orthorhombic Ga2In2IrSr (space group Pmma), (001) face, thickness t = 21.8 Å | DFT (PBEsol) | work function Φ: 3.12 eV
monoclinic Hf3O8Zr (space group Pm) | hybrid DFT (HSE06) (remark: doubtful: it includes the strain energy of another functional's geometry) | excess enthalpy over a mechanical mixture of Pnma HfO2 and Pnma ZrO2: 0.531 meV per atom
rhombohedral BaCu2Rh (space group R-3m), (11-20) face, thickness t = 4.3 Å | r2SCAN+SOC | work function Φ: 3.50 eV
TaRhNiZn (space group I-4m2), Nb substituting for Ta, 1 in 8 | r2SCAN+SOC (remark: doubtful: it includes the strain energy of another functional's geometry) | substitution energy E_sub: 0.13 eV
TiFeP (space group Pnma), (001) surface, 10.1 Å film | DFT (r2SCAN) (remark: doubtful) | calculated band gap: 0.00 eV
Pt5In, (010) film, about 12 Å thick, with Ag for the outermost Pt | HISS | calculated band gap: 0.00 eV
RhTeBr (space group P21/m), sheet, 1 layer | r2SCAN+rVV10 | E_vac − E_VBM: 6.07 eV
monoclinic AgAuSb2Te2 (space group Cm) | MS0 | calculated band gap: 0.00 eV